- sulfur at the Σ13 (510)[001] symmetric tilt boundary of body-centered cubic Mo, 1 solute atom per 0.76 nm²: DFT-PBEsol (remark: only its sign in r2SCAN was checked against measurements) ΔW_sep per solute atom (Rice-Wang), as-cleaved solute site, negative for embrittlement -1.67 eV
- wurtzite GaN [P63mc], interstitial N, charge 0, Cs symmetry, local vibrational mode: the 3rd highest of 4, in a phonon gap: HSE06 at r2SCAN's lattice (remark: its lab check passed, but had no case like this) ω_harm 447 cm-1
- amorphous oxide with a metal composition of In:Ga:Zn = 1:3:2, O atom (bonded to 1 In and 2 Ga; 1.54 Å from the defect) at interstitial H (charge +1; as a hydroxyl; nearest metals Zn at 2.5 Å, In at 2.5 Å, Ga at 2.5 Å, Zn at 2.6 Å and In at 2.7 Å): DFT (r2SCAN) (remark: such values missed their lab check; a learned potential made the glass) ¹⁷O C_Q 3.47 MHz, EFG asymmetry parameter η 0.52
- 6-atom Cu cluster on TiN(111), with a full layer of O in the places of the next N, and H on one O in three, lowest total energy among the structures sampled, no cluster-surface reaction: DFT-PBEsol (remark: the same calculation in r2SCAN+rVV10 missed its lab check; the intact adatom is only metastable; rests on an intact structure that is metastable against reacting with the surface; an idealized termination) cluster binding energy per atom vs. separated adatoms on the surface (positive = bound) 1.37 eV, energy required to detach a single atom from the cluster onto the bare surface as an isolated adatom 1.96 eV
- amorphous oxide with a metal composition of In:Ga:Zn = 1:3:6, O atom (bonded to 1 Ga and 3 Zn; 3.94 Å from the defect) at interstitial H (charge -1; as a hydroxyl; nearest metals Zn at 2.4 Å, Zn at 2.5 Å, Zn at 2.6 Å, Ga at 2.6 Å and Zn at 3.0 Å): LAK on r2SCAN geometries (remark: such values missed their lab check; a learned potential made the glass; metals trap two of the electrons, and in HSE06 such forms are almost never as stable as charge +1; includes a lasting rearrangement of the glass) ¹⁷O C_Q 1.44 MHz
- amorphous InGaZnO4 (cooled at 270 K/ps), O atom (bonded to 3 Ga; 2.92 Å from the defect) at an O vacancy (charge +2; the missing O was bonded to 1 In, 2 Ga and 1 Zn; nearest metals Ga at 2.1 Å, In at 2.2 Å, Ga at 2.3 Å, Zn at 2.4 Å and Ga at 3.6 Å): DFT (r2SCAN) (remark: such values missed their lab check; a learned potential made the glass) ¹⁷O C_Q 6.02 MHz, EFG asymmetry parameter η 0.20
- amorphous oxide with a metal composition of In:Ga:Zn = 1:1:4, Zn atom (bonded to 5 O; 3.76 Å from the defect) at an O vacancy holding one H (charge +1; as H on metal; the missing O was bonded to 2 Ga and 1 Zn; nearest metals Zn at 1.9 Å, Ga at 1.9 Å, Ga at 1.9 Å, Ga at 3.2 Å and Ga at 3.4 Å): DFT (r2SCAN) (remark: not checked against measurements; a learned potential made the glass; without the cell's charged background, about 0.2 eV higher per unit of positive charge; with the core hole its sign may differ) initial-state contribution to the Zn 1s binding energy shift from the average over Zn atoms in the defect-free film 0.16 eV, initial-state contribution to the Zn 1s binding energy shift, referenced to the same atom with no defect present 0.06 eV
- PF3* on Al/Rh-terminated RhAl(110): detailed balance with unit sticking on rev-vdW-DF2 (remark: this method missed its lab check on binding energies) log10 of the rate constant for desorption in s⁻¹ at 200 °C -1.0, log10 of the rate constant for desorption in s⁻¹ at 300 °C 2.0, log10 of the rate constant for desorption in s⁻¹ at 400 °C 4.1
- Ru (0001), bare, (cyclopentadienyl)tris(dimethylamido)hafnium adsorbed on a full inhibitor layer of acetic acid (bound by AcOH → C2H3O2* + ½ H2; 7.6 per nm²), 1.57 nm² surface unit cell: rev-vdW-DF2//r2SCAN+rVV10 (remark: not checked against measurements) molecular E_ads, negative for exothermic adsorption -0.50 eV
- polar Pca2₁ ZrO2 with cation-site fractions of 6.25% Y and 6.25% Ta, (001) film, +2% biaxial strain, Zr28Y2Ta2O64 SQS cell, single domain, axis 1 = long axis, axis 3 ∥ P (fluorite reference): DFT (r2SCAN) (remark: not checked against measurements) stiffness tensor element c11 145 GPa, stiffness tensor element c22 332 GPa, stiffness tensor element c33 332 GPa, stiffness tensor element c23 93 GPa, stiffness tensor element c13 31 GPa, stiffness tensor element c12 25 GPa
- the gas-phase reaction HfCl2(OH)2 → HfCl2(OH) + OH: PBE0-D3(BJ) (remark: not checked against measurements) bond-breaking enthalpy at 298 K 534.5 kJ/mol, entropy of reaction at 298 K and 1 bar 144 J/(mol K)
- MFM capacitor at V = 0 (film: Pca21 HfO2 (001), both electrodes: Ru (0001)), single-domain film of 8 cation planes, atomically sharp contacts to hcp ruthenium strained to match it, polarization with respect to the cubic fluorite phase: LDA on r2SCAN+rVV10 geometries (remark: not checked against measurements; the electrode is strained by up to 6.4%) out-of-plane internal field E_int in the film (positive if parallel to the polarization) 1.0 MV/cm
- clean Si(001)-2×1, with one As atom just under the site, reaction PH3(g) → PH2* + H* (dissociative adsorption) at the two atoms of one dimer (bare Si and bare Si), 2.36 nm² cell: transition-state theory on r2SCAN+rVV10 (remark: this method missed its lab check on barriers) log10 of the rate constant in s⁻¹ from the adsorbed state at 1000 °C 9.8
- iridium monosilicide [Pnma], freestanding 1.11-nm-thick (100)-oriented thin film, 12 atomic planes, Si termination top and bottom, bulk-truncated d_12(Si–Ir) = 1.00 Å, 300 K, I ∥ [010]: PBEsol + non-self-consistent spin-orbit coupling on rescaled r2SCAN geometries (remark: not checked against measurements) width-normalised Sharvin conductance G_Sh/W 8.01 G₀/nm, Sharvin conductance per unit cross section G_Sh/A 0.561 ×10¹⁵ S/m², ballistic conductance per unit area normalised by its bulk value 0.826, σ/σ_bulk in the constant relaxation time approximation with τ = τ_bulk 0.469
- cobalt disilicide [Fm-3m], vacancies created by randomly removing Co atoms, Co-site fraction 36%, overall site fraction 12.1/100: r2SCAN on PBEsol geometries approximate relative contribution of cobalt to the PDOS at E_F 61 %, approximate relative contribution of silicon to the PDOS at E_F 39 %
- gas-phase reaction HfF4(CO) → HfF4 + CO: CCSD(T)//PBE0-D3(BJ) (remark: not checked against measurements) bond-breaking enthalpy at 298 K 27.3 kJ/mol
- α-quartz silica, nitrogen–sodium complex (N_O–Na_i), charge +1, C1 symmetry, local vibrational mode: the 2nd highest of 2, an asymmetric Si-N-Si stretch, in a phonon gap: HSE06 at r2SCAN's lattice (remark: its lab check passed, but had no case like this) ω_harm 1007 cm-1
- rs-AlN with 12.5% Si and 4.17% charge-compensating vacancies on the cation sites, relaxed lattice parameters and positions (zero stress), one Al40Si6N48 SQS, no configurational averaging: r2SCAN+rVV10 effective coordination number of aluminum 5.9, mean bond length at Al sites 2.008 Å, effective coordination number of silicon 5.7, mean bond length at Si sites 1.912 Å, effective coordination number of nitrogen 5.6, mean bond length at N sites 1.993 Å
- polar orthorhombic HfO2 (space group 29) with cation-site Cr at 12.5% and compensating O vacancies on 3.12% of the O sublattice, relaxed lattice parameters and positions (zero stress), one Hf28Cr4O62 SQS, no configurational averaging: r2SCAN+rVV10 (remark: not checked against measurements) Hill average of the bulk modulus, K_H 217 GPa, Hill-averaged shear modulus 101 GPa
- Zn(hfac) adsorbed on Ir(111), hfac: hexafluoroacetylacetonate: rev-vdW-DF2 max. C-F bond length (adsorbate) 1.36 Å
- Cu (111), bare, reaction Hf(OtBu)4 → Hf(OtBu)3* + OtBu* (Hf(OtBu)4 = tetrakis(tert-butoxo)hafnium) at a full inhibitor layer of butylphosphonic acid (bound by BuPO3H2 → PC4H10O3* + ½ H2; 5.4 per nm²), A = 1.48 nm², P = 10 Pa: transition-state theory on r2SCAN+rVV10 (remark: not checked against measurements; a structure isn't fully relaxed; a surface atom is drawn up, over an unknown barrier; from a constrained structure, not a true saddle; its electronic state is in doubt; the final products' energy is unknown; with estimated vibrations) log10(net TOF / s⁻¹) at 150 °C, without competing reactions -50.9, log10(net TOF / s⁻¹) at 250 °C, without competing reactions -42.0, log10(net TOF / s⁻¹) at 350 °C, without competing reactions -36.0
- charge-compensated Mg-doped tetragonal ZrO2 (P42/nmc) with Mg on 6.25% of cation sites and vacancies on 3.12% of O sites, film constrained in plane to the (001) net of the polar phase, biaxially strained by +2%, own lowest-energy orientation, alloy modeled by one Zr30Mg2O62 SQS: HSE06 on r2SCAN+rVV10 geometries (remark: not checked against measurements; the tetragonal cell is distorted, and is tetragonal only on average) calculated E_g (counting any defect levels) 5.49 eV
- Si(100)-(2×1) with one OH and one H coadsorbed on each dimer in a non-alternating arrangement along the row, C atom (in a molecule with no bond to the surface; bonded to 3 H and C) of intact adsorbed EtOH, areal coverage of 0.85 per square nanometer: PBEsol ΔSCF on r2SCAN+rVV10 geometries binding energy E_b of the carbon 1s level with respect to the vacuum level of the surface without adsorbates (calibrated to one measured line) 289.49 eV
- Si2N2O [Cmc21], F on O's site next to a vacancy of N, charge -2: DFT (r2SCAN) (remark: such values missed their lab check; the frozen core may make Si's shifts 10 to 20% too large) initial-state ΔBE(Si 2p) vs. defect-free crystal (single atom at r = 0.3 Å from defect center) -2.11 eV, initial-state ΔBE(Si 2p) vs. defect-free crystal (single atom at r = 2.2 Å from defect center) -2.19 eV, initial-state ΔBE(Si 2p) vs. defect-free crystal (single atom at r = 2.4 Å from defect center) -1.63 eV, initial-state ΔBE(Si 2p) vs. defect-free crystal (single atom at r = 3.1 Å from defect center) -1.66 eV, initial-state ΔBE(Si 2p) vs. defect-free crystal (single atom at r = 3.3 Å from defect center) -1.42 eV, initial-state ΔBE(Si 2p) vs. defect-free crystal (single atom at r = 3.6 Å from defect center) -1.68 eV
- β-Si3N4(0001) surface with OH and NH densities of 6.0 and 6.0 nm⁻², respectively, tris(acetylacetonato)ruthenium adsorbed, A = 1.50 nm², P = 10 Pa: transition-state theory on r2SCAN+rVV10 (remark: not checked against measurements; a lower, reacted state exists; the slab has a lower form) log10 of the equilibrium fractional coverage by the intact molecule at 250 °C, ignoring reactions -7.3
- fragmentation of an isolated P(NCO)3 molecule into P(NCO)2⁻ and NCO upon electron attachment: B2GP-PLYP-D3(BJ)//ωB97X-D3(BJ) (remark: not checked against measurements) thermochemical threshold at 0 K 2.02 eV
- Ti(N(CH3)2)Cp adsorbed on Si/Ti-terminated C54-TiSi2(131) (axes a < b < c): rev-vdW-DF2 (remark: this method missed its lab check) formation energy taking Ti(s), CH4(g), NH3(g) and H2(g) as the reference states 3.24 eV
- M-phase (P21/c) HfO2 (011) film with 8 layers of metal ions and vacuum on both sides, adsorbate density 2 H2O/37 Å² on each face: one-shot HSE06 on r2SCAN+rVV10 orbitals and geometries (remark: not checked against measurements; sensitive to the arrangement of H) ionisation energy change ΔIE from the bare film (bulk band-edge reference, two-face average) 0.42 eV
- antipolar orthorhombic (Pbca) Hf0.5Zr0.5O2 with Sr on 6.25% of the cation sites and compensating vacancies on 3.12% of the O sites, stress-free, one quasi-random Hf15Zr15Sr2O62 cell: r2SCAN+rVV10 average Bader charge of Sr 1.60 e, average Bader charge of Hf 2.72 e, average Bader charge of Zr 2.68 e, average Bader charge of O -1.36 e
- elementary step CH3C(CH2)N* → CH3CCH2* + N* over the nitrogen-terminated (10-11) facet of ε-phase TaN: optB88-vdW//rev-vdW-DF2 (remark: the same calculation in rev-vdW-DF2 missed its lab check) transition-state energy relative to the adsorbed reactant 1.48 eV
- aqueous [Hf(HO2)2(OH)2(H2O)2], distorted pentagonal bipyramidal, singlet, ligand bound by 2 O and 1 OH, protonated at O and coordinated O; ligand, in any protonation state: peroxide: B3LYP-D4/C-PCM with no outer waters longest Hf–OH2 bond length 2.336 Å
- gas-phase reaction Al(N(CH3)2)2Cl → AlH(N(CH3)2)Cl + CH3NCH2: rev-vdW-DF2//PBE0-D3(BJ) (remark: the same calculation in ωB97M-V missed its lab check on main-group barriers) activation enthalpy ΔH‡ at 298 K, one step 154.2 kJ/mol